aqueous-phase Ti–O bond breaking by the HF2⁻ anion in titanium silicate modeled by the Ti(OSiH3)2(OH)-OSiH3 cluster, 3 extra explicit H2O, [etchant] = 1 M, incoming ligand coordinates to the metal first | ωB97M-V/C-PCM//B3LYP-D4 (remark: this method missed its lab check; the change with temperature is unreliable; rough, as its top isn't a saddle; the metal has fewer neighbors than in many solids, so may react far more easily than its film; the metal may hold too few waters; ωB97M-V's barriers on metals are below measured ones; forms with a further bridge, which can be much lower, were left out) | log10 of the per-bond transition state theory rate in s⁻¹ at 80 °C in 1 M etchant 5.8
inward diffusion of O at the Al-terminated γ-TiAl(110) surface, indices of the four-atom cell, the most weakly bound atom of an adsorbed layer of 10.2 O atoms/nm² (7 per cell), with the others left on the surface, from its most stable site on the surface to that up to 2.15 Å deep | RPBE on rescaled rev-vdW-DF2 geometries (remark: not checked against measurements; the saddle leads to a state with another adatom moved) | overall activation barrier E_a (not ZPE-corrected) 0.87 eV